Crystal; Symmetry; Theory; Remark; Excess enthalpy over a mechanical mixture of I-4m2 BaMgAuSi2 and I-4m2 BaMgAuGe2 [meV per atom]
Ba2Mg2Au2SiGe3; C2; OFR2; doubtful: it includes the strain energy of another functional's geometry; -2.734